Calculated properties

According to r2SCAN+rVV10, a surface Ru atom (bonded to 6 Al and 4 Ru, and to O and N of the adsorbate; 0.1 Å above the adsorbate-free surface's top heavy atom) beside intact adsorbed Co(CO)3(NO) on clean (110) surface of RuAl (adsorbed at an areal density of 1.00/nm²) (remark: at best metastable, as a reacted form is lower) has a shortest Ru–Al bond length of 2.56 Å, a largest bonded Ru–Al distance of 2.71 Å, a minimum bond distance r_min(Ru–Ru) of 2.90 Å, a d_max(Ru–Ru) of 3.08 Å, a substrate–adsorbate bond distance d(Ru–O) of 2.13 Å and a substrate–adsorbate bond distance d(Ru–N) of 2.21 Å.